DFT results

When monoclinic Tl4ScBr7 (C2/m) is calculated with r²SCAN+rVV10, the atomic volume is 33.0 A^3/atom.
We ran r2SCAN meta-GGA on a random solid solution of SrZr0.5Hf0.5O3 (Pnma) and found that its atomic volume is 13.8 A^3/atom.
When a random solid solution of Cu2ZnGe0.625Sn0.375S4 (I-42m) is calculated with r2SCAN meta-GGA, the atomic volume is 19.0 A^3/atom.
We ran r²SCAN+U on a random solid solution of V1.5Al0.5O3 (C2/c) and found that its atomic volume is 9.8 A^3/atom.